DFT results

At the HISS level, O interstitial near SiO2 on polar-face 4H-SiC (3.1 Å into the amorphous SiO2 from interface 1, the Si face, (0001), of 4H-SiC against SiO2, bonded to 1 O + 1 Si at charge 0, bonded to 2 Si at charge -2) (remark: one site in one model; shallow levels aren't counted) shows a thermodynamically stable charge state with EF at the 4H-SiC valence band maximum of 0.00 e and a defect charge state with the Fermi level at the conduction band edge of 4H-SiC of -2 e.